{"formula": "Mo2BC", "sg": "Cmcm", "xc": "DFT (r2SCAN)", "remark": "Its bands change steeply within kT of the Fermi level, as in a semimetal, so the values depend strongly on where the functional puts the bands' edges", "phonon energy at which the cumulative resistivity at 77 K reaches 50% of its total [meV]": 9.2}
{"formula": "rhombohedral indium iridium selenide (InIrSe₃)", "sg": "#148", "case": "valence-band holes", "xc": "r2SCAN+SOC", "remark": "The undoped crystal's own electrons and holes change the coefficient by 10 μV/K or more up to 10¹⁸ per cm³ at 300 K, up to 10²⁰ at 600 K and up to 10²⁰ at 900 K, and the second set's often at heavier doping and lower temperature too. Those values, of which some even have their sign reversed, hang on the gap, and on giving electrons and holes the same relaxation time. r2SCAN usually makes a gap too narrow. HSE06 gives these bands a gap of 0.73 eV", "thermopower at 300 K for a doping level of 1e+18 cm⁻³ [uV/K]": 657, "thermopower at 300 K for a doping level of 1e+19 cm⁻³ [uV/K]": 503, "thermopower at 300 K for a doping level of 1e+20 cm⁻³ [uV/K]": 307, "thermopower at 300 K for a doping level of 1e+21 cm⁻³ [uV/K]": 121}
{"formula": "Sr3CuMnO6", "sg": "C2/c", "xc": "hybrid DFT (HSE06)", "high-frequency dielectric constant": 4.25, "refr. index": 2.06, "birefringence δ": 0.201, "below-gap reflectance": 0.120, "electronic contribution to the polarizability [Å³ per formula unit]": 18.0}
{"formula": "elpasolite Cl₆Cs₂LaNa", "sg": "#225", "case": "valence-band holes", "xc": "r2SCAN+SOC", "thermopower at 300 K for a doping level of 1e+18 cm⁻³ [uV/K]": 752, "thermopower at 300 K for a doping level of 1e+19 cm⁻³ [uV/K]": 554, "thermopower at 300 K for a doping level of 1e+20 cm⁻³ [uV/K]": 357, "thermopower at 300 K for a doping level of 1e+21 cm⁻³ [uV/K]": 164}